Simulation summary

When C2 Hf1 Sc3 (space group P3m1, no. 156) is calculated with r²SCAN (remark: the magnetic order is undecided), the largest atomic moment is 0.50 μB, the magnetisation is 0.11 T, the size of the spin polarisation at Fermi level is 4 % and the lead of parallel spins over the best other order is 0.0 meV per magnetic atom.